Calculated properties

A Ga atom (bonded to 4 O; 3.85 Å from the defect) at an O vacancy with one H 2.0 Å away (charge -1; as H on metal; the missing O was bonded to 3 Ga; the metals nearest to the vacant site are Ga at 1.2 Å, Ga at 1.5 Å, Ga at 2.9 Å, Ga at 3.3 Å and Ga at 3.5 Å) in gallium zinc oxide (amorphous, 5 Ga per 1 Zn) was studied in HSE06 on r2SCAN geometries (remark: such values missed their lab check; a learned potential made the glass; metals trap two of the electrons; includes a lasting rearrangement of the glass), where its quadrupole coupling C_Q of ⁷¹Ga equals -13.0 MHz. A Ga atom (bonded to 4 O; 3.60 Å from the defect) at an O vacancy (charge 0; the missing O was bonded to 1 In and 2 Ga; nearest metals Ga at 1.5 Å, Ga at 1.7 Å, In at 2.2 Å, Ga at 3.5 Å and Ga at 3.6 Å) in amorphous In-Ga oxide (In:Ga = 1:5) was studied in HSE06 on r2SCAN geometries (remark: such values missed their lab check; a learned potential made the glass), where its quadrupole coupling C_Q of ⁷¹Ga equals 30.5 MHz. Within LAK on r2SCAN geometries, a Ga atom (bonded to 4 O; 3.49 Å from the defect) at an O vacancy holding one H (charge +1; as H on metal; the missing O was bonded to 1 In, 1 Ga and 1 Zn; nearest metals Ga at 1.9 Å, In at 2.1 Å, Zn at 2.2 Å, Ga at 3.5 Å and Zn at 3.6 Å) in a-In–Ga–Zn–O with cation ratio In:Ga:Zn = 1:4:1 (remark: such values missed their lab check; a learned potential made the glass) is found to have a quadrupole coupling C_Q of ⁷¹Ga of -14.7 MHz. A Ga atom (bonded to 4 O; 3.43 Å from the defect) at an O vacancy (charge 0; the missing O was bonded to 2 Ga and 2 Zn; nearest metals Ga at 1.6 Å, Ga at 1.8 Å, Zn at 2.5 Å, Zn at 2.6 Å and Zn at 2.8 Å) in amorphous Ga-Zn oxide (Ga:Zn = 2:1) was studied in r2SCAN meta-GGA (remark: such values missed their lab check; a learned potential made the glass), where its quadrupole coupling C_Q of ⁷¹Ga equals 10.6 MHz and its field-gradient asymmetry η equals 0.58. A Ga atom (bonded to 5 O; 3.25 Å from the defect) at an O vacancy (charge 0; the missing O was bonded to 3 Ga; nearest metals Ga at 1.7 Å, Ga at 1.7 Å, Ga at 2.1 Å, Ga at 3.1 Å and Ga at 3.2 Å) in amorphous Ga2O3 was studied in HSE06 on r2SCAN geometries (remark: such values missed their lab check; a learned potential made the glass), where its quadrupole coupling C_Q of ⁷¹Ga equals 18.5 MHz. A Ga atom (bonded to 4 O; 3.77 Å from the defect) at an O vacancy (charge 0; the missing O was bonded to 2 Ga and 1 Zn; nearest metals Ga at 1.5 Å, Ga at 1.7 Å, Zn at 2.5 Å, Ga at 3.5 Å and Ga at 3.8 Å) in gallium zinc oxide (amorphous, 1 Ga per 1 Zn) was studied in HSE06 on r2SCAN geometries (remark: such values missed their lab check; a learned potential made the glass), where its quadrupole coupling C_Q of ⁷¹Ga equals 15.7 MHz.